First-principles data

Calculations on the (11-20) surface of MgZnO2 (space group P3m1) (9.8 Å film) with DFT (r2SCAN) yield a surface formation energy of 1.36 J/m2.
Calculations on a (10-10)-oriented trigonal Al2 B3 Ga1 N3 P3 surface (space group P31m, no. 157) (9.6 Å film) with DFT (r2SCAN) (remark: doubtful: it includes the strain energy of another functional's geometry) yield a surface formation energy of 1.40 J/m2.
With MACE-MPA-0 (machine-learned potential), we obtain for a (010)-oriented orthorhombic As2 Ga3 Sb1 surface (space group Imm2, no. 44) (18.6 Å film) a surface formation energy of 0.56 J/m2.
With MEAM (force field), we obtain for a (001)-oriented fcc titanium surface (12.3 Å film) a surface formation energy of 2.17 J/m2. In the lab, Ti (phase not stated) shows a mean surface energy of 1.69 J/m² (at the melting point).
With PET-MAD-S 1.6 (machine-learned potential), we obtain for a (11-20)-oriented rhombohedral Cd1 Pb1 S1 Se1 surface (space group R3m, no. 160) (6.3 Å film) a surface formation energy of 0.37 J/m2.
Calculations on a (11-20)-oriented rhombohedral Al1 As2 B1 surface (space group R3m, no. 160) (5.5 Å film) with DFT-PBE (remark: doubtful: it includes the strain energy of another functional's geometry) yield a surface formation energy of 0.54 J/m2.
With rev-vdW-DF2, we obtain for a (100)-oriented alpha-titanium(II) oxide surface (space group C2/m, no. 12) (14.1 Å film) (remark: doubtful: it includes the strain energy of another functional's geometry) a surface formation energy of 2.58 J/m2.
Calculations on a (110)-oriented zinc-blende aluminium antimonide surface (13.1 Å film) with SCAN (remark: doubtful: it includes the strain energy of another functional's geometry) yield a surface formation energy of 0.69 J/m2.
Calculations on a (11-20)-oriented rhombohedral C2 Mo1 Ti1 surface (space group R-3m, no. 166) (4.5 Å film) with DFT (LDA) (remark: doubtful: it includes the strain energy of another functional's geometry) yield a surface formation energy of 3.52 J/m2.
With DFT-PBEsol, we obtain for the (0001) surface of alpha-Ga2O3 (space group R-3c) (6.7 Å film) a surface formation energy of 1.04 J/m2.
With DFT (r2SCAN), we obtain for a (110)-oriented orthorhombic Mg1 O3 Zn2 surface (space group Cmc21, no. 36) (9.7 Å film) a surface formation energy of 1.30 J/m2.
Calculations on a (100)-oriented tetragonal lutetium nickel borocarbide surface (space group I4/mmm, no. 139) (5.1 Å film) with DFT-PBEsol yield a surface formation energy of 2.59 J/m2.
Calculations on the (010) surface of HfWO4 (space group Pmmm) (17.1 Å film) with WC yield a surface formation energy of 1.23 J/m2.
Calculations on a (110)-oriented L10 NiFe surface (space group P4/mmm, no. 123) (7.1 Å film) with DFT (LDA) (remark: doubtful: it includes the strain energy of another functional's geometry) yield a surface formation energy of 2.98 J/m2.
Calculations on a (100)-oriented monoclinic Au3 Cu1 Sn4 surface (space group C2/m, no. 12) (5.4 Å film) with revPBE+D3(BJ) (remark: doubtful: it includes the strain energy of another functional's geometry) yield a surface formation energy of 1.44 J/m2.
Calculations on a (100)-oriented orthorhombic Al1 F5 Fe1 surface (space group Immm, no. 71) (5.4 Å film) with PET-OMat-S (machine-learned potential) yield a surface formation energy of 0.72 J/m2.
With DFT-PBEsol, we obtain for a (100)-oriented α-tungsten diphosphide surface (11.1 Å film) a surface formation energy of 1.79 J/m2.
With EAM (force field), we obtain for the (100) surface of TiW2 (space group Fmmm) (6.3 Å film) a surface formation energy of 2.46 J/m2.
Calculations on a (100)-oriented orthorhombic Ge2 Ni1 Pd1 surface (space group Pmn21, no. 31) (5.3 Å film) with DFT-PBE (remark: doubtful: it includes the strain energy of another functional's geometry) yield a surface formation energy of 1.16 J/m2.
Calculations on a (10-10)-oriented trigonal Ni2 Pd1 surface (space group P-3m1, no. 164) (11.4 Å film) with DFT (r2SCAN) (remark: doubtful: it includes the strain energy of another functional's geometry) yield a surface formation energy of 1.85 J/m2.
Calculations on a (110)-oriented rock-salt hafnium(IV) carbide surface (space group Fm-3m, no. 225) (8.1 Å film) with DFT-PBE (remark: doubtful: it includes the strain energy of another functional's geometry) yield a surface formation energy of 3.86 J/m2. Experiment gives HfC (phase not stated) a mean surface energy of 1.825 J/m² (1773 K, multiphase equilibrium).
Calculations on a (10-10)-oriented wurtzite magnesium monosulfide surface (space group P63mc, no. 186) (3.5 Å film) with WC (remark: doubtful: it includes the strain energy of another functional's geometry) yield a surface formation energy of 0.55 J/m2.
With RPBE, we obtain for the (100) surface of Ag2Se (space group Cmcm) (9.0 Å film) (remark: doubtful: it includes the strain energy of another functional's geometry) a surface formation energy of 0.08 J/m2.
Calculations on a (010)-oriented orthorhombic Ba2 Ge1 Si3 surface (space group Imm2, no. 44) (7.1 Å film) with SevenNet-l3i5 (machine-learned potential) yield a surface formation energy of 0.49 J/m2.